Simulation summary

Crystal, Space group, Method, Remark, Formation energy [eV per atom]
NiCu₂In, P4/mmm, TM, doubtful: it includes the strain energy of another functional's geometry, -0.05
H₂GaCl₅, P1, r2SCAN+D3(BJ)-ATM, -, -0.97
Sr₂IrAgC, P4/mmm, HSE06, doubtful: it includes the strain energy of another functional's geometry, -0.23
LaNi₃Si, P4mm, LDA, doubtful: it includes the strain energy of another functional's geometry, -0.52